Calculated properties

Within r2SCAN meta-GGA, the (100) Ag2NiSn surface (Pmn21) (9.1 Å film) is found to have a D(E) averaged from about 0.2 eV below to about 0.2 eV above EF of 0.499 states/eV per atom.

Within DFT (PBE), the (010) TiCrH surface (Amm2) (4.8 Å film) (remark: doubtful) is found to have a D(E) averaged from about 0.2 eV below to about 0.2 eV above EF of 0.918 states/eV per atom.

the (11-20) WC-type molybdenum mononitride surface (P-6m2) (4.3 Å film) was studied in DFT (PBEsol), where its D(E) averaged from about 0.2 eV below to about 0.2 eV above EF equals 0.733 states/eV per atom.

Within r2SCAN meta-GGA, Sc2Ni2Sn (P4/mbm) is found to have a D(E) averaged from about 0.2 eV below to about 0.2 eV above EF of 0.609 states/eV per atom.

MoC (P63/mmc) was studied in DFT (PBE), where its D(E) averaged from about 0.2 eV below to about 0.2 eV above EF equals 0.387 states/eV per atom.

Within DFT (PBEsol), a (010)-oriented slab of CoB (cobalt monoboride) (about 11 Å thick, with C for the outermost B) is found to have a D(E) averaged from about 0.2 eV below to about 0.2 eV above EF of 0.638 states/eV per atom, a spin polarization ratio near the Fermi energy of -4.01 % and a maximum spin magnetic moment on a single atom of 0.138 Bohr magnetons.

A (10-11) slab of Fe2O3 (ferric oxide) (R-3c) (5.8 Å film) was studied in DFT (PBEsol), where its D(E) averaged from about 0.2 eV below to about 0.2 eV above EF equals 0.780 states/eV per atom, its spin polarization ratio near the Fermi energy equals -48.70 % and its maximum spin magnetic moment on a single atom equals 2.414 Bohr magnetons.

Within BLYP, BC8 germanium is found to have a D(E) averaged from about 0.2 eV below to about 0.2 eV above EF of 0.189 states/eV per atom.

MoGeSi (Cmmm) was studied in DFT (PBEsol), where its D(E) averaged from about 0.2 eV below to about 0.2 eV above EF equals 0.148 states/eV per atom.

the (100) CaBeZnGe2 surface (P4/nmm) (6.1 Å film) was studied in DFT-LDA, where its D(E) averaged from about 0.2 eV below to about 0.2 eV above EF equals 0.430 states/eV per atom.

Within DFT (PBEsol), the (100) YNi2Si2 surface (I4/mmm) (3.9 Å film) is found to have a D(E) averaged from about 0.2 eV below to about 0.2 eV above EF of 0.774 states/eV per atom.

A (100) slab of ZrCoH3 (zirconium cobalt hydride) (Cmcm) (7.1 Å film) was studied in DFT (PBE), where its D(E) averaged from about 0.2 eV below to about 0.2 eV above EF equals 0.430 states/eV per atom, its spin polarization ratio near the Fermi energy equals 25.75 % and its maximum spin magnetic moment on a single atom equals 0.753 Bohr magnetons.